Computed values

r2SCAN gives the recoil ejection of ZrF from the surface of m-ZrO2(-111) (bare, then O exchanged for 2 F, 10.5/nm²) (outward normal kick, whole ZrF moiety with shared ligands, anchored by 3 Zr-O, 4 Zr-F and 1 F-Zr bonds, Zr 4.33 Å below the highest atom, 1.33 nm² cell, 0 K) a mean Bader charge of the F bonded to it (before the kick) of -0.78 e, a mean Bader charge of the O bonded to it (before the kick) of -1.31 e and a mean Bader charge of the Zr bonded to it (before the kick) of 2.80 e.